Simulation summary

Within r2SCAN meta-GGA, Y2HfIr4Ge3 in No. 115 is found to have a unscreened plasma energy of free electrons of 3.05 eV, a least unscreened plasma energy over polarisations of 2.46 eV, a lowest plasmon of 17.79 eV, a sunlight absorbed by an opaque piece of 52 %, a daylight through a 10 nm film of 30 % and a width of hyperbolic range of 0.00 eV.